{"compound": "Ge₂Sn₃Si₂C", "space_group": "Amm2", "method": "SCAN+rVV10", "calculated band gap [eV]": 0.00}
{"compound": "β′-AlNi₂Ti", "measured": "band gap = 0 eV (Heusler, a metal, no gap)", "method": "SOGGA", "calculated band gap [eV]": 0.00}